Calculated properties

r2SCAN+U predicts that copper oxide (Cu2O3) (space group No. 167) has a free path beyond which half of the heat is carried at 300 K by the Boltzmann equation in r2SCAN+U of 95.6 nm and a share of the heat-carrying phonons' scattering that is by four-phonon collisions at 300 K by the Boltzmann equation in r2SCAN+U of 2.6 %.
r²SCAN predicts that lanthanum cadmium rhodium oxide (La3CdRh4O14) (space group No. 5) (remark: the magnetic order is undecided) has a net moment of 0.00 μB/atom.
ensemble Monte Carlo (on r2SCAN's valleys corrected by HSE06) gives zinc-blende InP a fall of the electrons' velocity between the field of its maximum and twice that field of 34 %, a maximum drift velocity of electrons of 2.57 10⁷ cm/s, a field at which electrons reach 90% of their maximum velocity of 9.1 kV/cm, an electron mobility along the field by Monte Carlo of 4700 cm²/(V s), a field at the electrons' peak velocity of 13 kV/cm and a mean energy of electrons at 100 kV/cm of 0.987 eV.
PBEsol gives MgHf3B4C2 (space group R-3m) a shear modulus of 147 GPa and a Young's modulus of 356 GPa.
PBEsol predicts that ZnBe4Te5 (space group R3m) (temperature: 300) has a lattice thermal conductivity along c at 300 K by the Boltzmann equation in PBEsol of 12.12 W/(m K).
r²SCAN gives ruthenium vanadium oxide (RuVO4) (space group No. 113) a volume of 10.0 Å³/atom.
r2SCAN's bands fitted to HSE06's (with spin-orbit coupling) predicts that barium telluride (BaTe2) (space group No. 139) (temperature: 600, bands: hse06, doping: 20) has a band gap of the bands used, in HSE06 with spin-orbit coupling, negative for an overlap of 0.94 eV.
r2SCAN+rVV10 predicts that ordered SnTe0.8Se0.2 (space group No. 87) has a density of 6.39 g/cm³, an energy above competing phases of 21 meV/atom, a cohesive energy of 3.31 eV/atom and a states at Fermi level of 0.01 per eV per atom.